- BaHfAg4 (Pmma): r2SCAN (remark: the magnetic order is undecided) net moment 0.04 μB per atom
- IrNi (R-3m, no. 166): r2SCAN (remark: the magnetic order is undecided) net moment 0.64 μB per atom